[PBE hop and exchange barriers with kinetic Monte Carlo] Rh on Rh(100), at 670 K and 1.2 ML/s: atoms exchanged into the seed = 0.0 %
[GGA-PBE] Pt3In8 (Cmmm), (010) surface: γ_surf = 0.40 J/m^2